Formula	Method	Remark	Forward barrier Ea,fwd, referenced to the adsorbed reactant [eV]
*CNH → *CN + *H over Ru(10-15)	optB88-vdW//rev-vdW-DF2	the same calculation in rev-vdW-DF2 missed its lab check	1.14
the reaction CH3C(O)2CC(C)O* → CH3C(O)O* + CC(C)O* on Mo(110)	optB88-vdW//rev-vdW-DF2	the same calculation in rev-vdW-DF2 missed its lab check	0.61